Task: estimate the CCSD(T)//ωB97X-D3(BJ) result for the gas-phase ion-pair formation e⁻ + CoCp(PH3) → Co(PH3)⁺ + Cp⁻ + e⁻ (remark: not checked against measurements; some of this molecule's thresholds have a large triples correction).
Answer: thermochemical threshold energy at 0 K 8.44 eV

Task: estimate the r2SCAN on HSE06 geometries result for the oxygen–silicon complex (O_i–Si_Zr) in monoclinic O2Zr (charge -1, spin 1/2, about C1 symmetry, nucleus: O with 3 Zr at 2.01 to 2.16 Å and 1 O at 2.29 Å, 2.29 Å from the atom with the most spin) (remark: this charge is never the stable one).
Answer: quadrupole coupling eQVzz/h of ¹⁷O 2.33 MHz and net spin on the atom (in its Voronoi cell) 0.035 electrons

Task: estimate the r2SCAN result for a Ga atom (bonded to 4 O; 3.22 Å from the defect) at an O vacancy (charge +2; the missing O was bonded to 3 Ga; nearest metals Ga at 2.2 Å, Ga at 2.6 Å, Ga at 2.6 Å, Ga at 3.1 Å and Ga at 3.2 Å) in amorphous In-Ga oxide (In:Ga = 1:2) (remark: such values missed their lab check; a learned potential made the glass; includes a lasting rearrangement of the glass).
Answer: quadrupole coupling C_Q of ⁷¹Ga 21.5 MHz and field-gradient asymmetry η 0.59

Q: What does r2SCAN give for a Ga atom (bonded to 4 O at 1.83 to 1.86 Å) in amorphous Ga2O3 (defect-free, quenched sample 7) (remark: such values missed their lab check; a learned potential made the glass)?
A: The quadrupole coupling C_Q of ⁷¹Ga is 14.8 MHz and the field-gradient asymmetry η is 0.78.

Task: estimate the rev-vdW-DF2 result for the reaction Ru(Me-amd)2(CO)2* → Ru(Me-amd)2(CO)* + CO* on Ru(10-15) precovered with 5.9 CO per nm² (1.69 nm² cell, Me-amd: N,N'-dimethylacetamidinate) (remark: this method missed its lab check on clean surfaces' barriers; the saddle has no imaginary mode on a rigid slab; any barrier to entering the layer is left out).
Answer: energy of the transition state relative to the gas-phase reactant -4.68 eV

Task: estimate the binary-encounter-Bethe (BEB) theory on G0W0 levels//ωB97X-D3(BJ) result for gaseous Te(tBu)F (name: (tert-butyl)fluorotellurium) (remark: this method missed its lab check).
Answer: peak total electron-impact ionization cross section 17.7 Å²

Task: estimate the HSE06 ΔSCF on r2SCAN+rVV10 geometries result for a surface Si atom (bonded to Si and 2 Ge, and to F of the adsorbate; 0.5 Å below the adsorbate-free surface's top heavy atom; one of 2 alike) beside reacted WF6 (split into F5W (on Ge and Si) and F (on Si)) on bare Si0.5Ge0.5(100) slab with surface dimers buckled in a p(2 × 2) pattern (θ = 0.82 nm⁻²) (remark: its lab check passed, but had no case like this; one random arrangement of the alloy; other products may be lower; less sure, as electrons probably drifted into a level that the hole pulls down).
Answer: core-level Si 2p3/2 binding energy (from the vacuum level of the adsorbate-free surface, calibrated to one measured line) 105.29 eV and core-level Si 2p3/2 binding-energy shift (relative to the substrate's own line) 1.07 eV

Task: estimate the HSE06 on r2SCAN geometries result for an O atom (bonded to 2 Ga and 2 Zn at 1.83 to 2.43 Å) in amorphous ternary oxide containing gallium and zinc in a mole ratio of 1 to 2 (sample 6, generated by quenching, no defect introduced) (remark: such values missed their lab check; a learned potential made the glass).
Answer: quadrupole coupling C_Q of ¹⁷O 5.25 MHz

Q: What does harmonic transition-state theory on optB88-vdW//rev-vdW-DF2 give for hydrogen transfer to the surface (SiH2Cl2* → SiHCl2* + H*) on Si-terminated C54-TiSi2(111) with an initial I adatom density of 5.9 nm⁻² (lateral cell area: 1.36 nm²) (remark: the same calculation in rev-vdW-DF2 missed its lab check on clean surfaces' barriers; the surface itself rearranges; the layer rearranges into a lower form than its reference; the layer has a lower arrangement that the search missed; counts from the reactant's rearranged layer; the top may be too high, as its layer is in a higher form than the reactant's)?
A: The log10 of the forward rate constant in s⁻¹ (200 °C) is -0.6, the log10 of the forward rate constant in s⁻¹ (300 °C) is 1.5 and the log10 of the forward rate constant in s⁻¹ (400 °C) is 3.0.

Q: What does r2SCAN give for B on N's site in BN (space group F-43m) (net spin 2 μB at charge 0 and 1 μB at charge -1) (remark: the spin is unsure; such values missed their lab check)?
A: The relaxation energy (charge 0, from the geometry of charge -1) is 0.69 eV, the Huang Rhys factor (charge 0, from the geometry of charge -1) is 6.2, the effective phonon energy (charge 0, along the 0/-1 configuration coordinate) is 104 meV, the relaxation energy (charge -1, from the geometry of charge 0) is 0.76 eV, the Huang Rhys factor (charge -1, from the geometry of charge 0) is 6.2 and the effective phonon energy (charge -1, along the 0/-1 configuration coordinate) is 116 meV.

Q: What does r2SCAN give for the nitrogen–fluorine complex (N_O–F_O) in tetragonal O4SiZr (space group #141) (charge 0, atom: N with 1 Si at 1.62 Å and 2 Zr at 2.08 to 2.14 Å, part of the defect)?
A: The Bader charge of N (ground state) is -1.91 e.

Q: What does r2SCAN+rVV10 give for a 4-atom Nb cluster on the bare α-Al2O3(0001) surface (prior to any reaction with the substrate) (remark: this method missed its lab check; the flat form isn't level)?
A: The energy of the heaped or upright form less the flat-lying form is 0.97 eV.

Task: estimate the result of a mean-field microkinetic model on RPBE//rev-vdW-DF2 (worse than guessing on published processes) for NiAl thermal ALD with alternating Ni(CH2CHCH2)2 and Al(C2H5)3 pulses, Ni(CH2CHCH2)2 first, on Al-terminated NiAl(100) (doses: 10 Pa for 2 s then 100 Pa for 10 s, with 5 s purges) (remark: this model missed its lab check; growth from the precursor alone may be false; the model has no sink for the precursor's carbon, so any that stays limits growth; no growth of NiAl; that may be false, as this functional puts deposition too far uphill).
Answer: net Al growth per cycle (100 °C) 0.00 atoms/nm² and net Ni growth per cycle (100 °C) 0.00 atoms/nm²

Q: What does HSE06 give for a scandium substitutional on tin (Sc_Sn) in rutile O2Sn (space group #136) (spin magnetic moments of 1 and 0 μB in charge states 0 and -1, respectively) (remark: such values missed their lab check)?
A: The effective phonon energy (charge 0, along the 0/-1 configuration coordinate) is 27 meV, the relaxation energy (charge -1, from the geometry of charge 0) is 1.28 eV, the Huang Rhys factor (charge -1, from the geometry of charge 0) is 35, the effective phonon energy (charge -1, along the 0/-1 configuration coordinate) is 32 meV and the emission width at 0 K (electron capture at charge 0) is 0.54 eV.

Task: estimate the r2SCAN ΔSCF on r2SCAN+rVV10 geometries result for an O atom (in C4O4W; bonded to C; one of 4 alike) of the adsorbed product of the step W(CO)5* → W(CO)4* + CO* (earlier: W(CO)6 dissociates at its bond to CO) on bare Al(111) (coverage 0.91 per nm²) (remark: its lab check passed, but had no case like this; the product may have lower forms; a charge-transfer final state, so the main line may lie higher).
Answer: core-level O 1s binding energy (from the Fermi level, calibrated to one measured line) 532.31 eV

Q: What does r2SCAN give for C on N's site with added H near the interface of Si3N4 on the polar faces of GaN (d = 1.4 Å into GaN, interface 1: Ga-polar GaN(0001)/Si3N4) (remark: one site in one model; its depth differs with its charge; not checked against measurements)?
A: The binding energy (positive if bound) relative to a free H atom (charge 0 before and after) is 4.21 eV, the binding energy (positive if bound) relative to a free H atom (Fermi level at the VBM of GaN) is 4.21 eV, the binding energy (positive if bound) relative to a free H atom (Fermi level at mid-gap of GaN) is 3.66 eV and the binding energy (positive if bound) relative to a free H atom (Fermi level at the CBM of GaN) is 2.48 eV.